{"compound": "free-standing porous h-BN monolayer (one six-atom ring missing, 6 edge atoms capped with one H each) interacting with a single NH3 molecule", "system": "at the transition state for passing through", "method": "r2SCAN+rVV10", "remark": "the gas bonds to the opening on its way, and may stay there; the molecule can also react with the sheet", "mean in-plane displacement of the closest H atoms away from the guest (opening widening) [Å]": 0.14, "mean in-plane displacement of the closest B atoms away from the guest (opening widening) [Å]": 0.14}